DFT results

Si3N4 (amorphous, 4.3 F and 4.3 NH per nm² of surface), reaction aniline → NHPh* + H* (by N-H scission, opening one of the surface's Si-N bonds), 1.16 nm² supercell, gas pressure 10 Pa by transition-state theory on optB88-vdW//r2SCAN+rVV10 (remark: r2SCAN+rVV10 missed its lab check on sticking probabilities; its edge-sharing tetrahedra may be unusually reactive; one patch of a glass that a learned potential made; the product can fall back, so it assumes a further step that takes 1 s; the slab has a lower form) -> log10 of the net rate per site in s⁻¹, ignoring competing reactions (150 °C) -4.0, log10 of the net rate per site in s⁻¹, ignoring competing reactions (250 °C) -3.6, log10 of the net rate per site in s⁻¹, ignoring competing reactions (350 °C) -4.3, log10 of the net rate per site in s⁻¹, ignoring competing reactions (450 °C) -5.6
amorphous SiO2 surface with an OH density of 4.1 nm⁻², reaction Ru(tmm)(CO)3 → Ru(tmm)(CO)2* + CO (Ru(tmm)(CO)3 = tricarbonyl(trimethylenemethane)ruthenium) at a full inhibitor layer of (dimethylamino)trimethylsilane (bound by SiMe3(NMe2) + H* → SiC3H9* + C2H7N; 2.8 per nm²), less one molecule per cell,, 1.45 nm² supercell, gas pressure 10 Pa by transition-state theory on HSE06-D3(BJ)//r2SCAN+rVV10 (remark: not checked against measurements; one patch of a glass that a learned potential made; the slab has a lower form; with estimated vibrations) -> log10 of the net rate per site in s⁻¹, ignoring competing reactions (150 °C) -17.1, log10 of the net rate per site in s⁻¹, ignoring competing reactions (250 °C) -14.2, log10 of the net rate per site in s⁻¹, ignoring competing reactions (350 °C) -12.2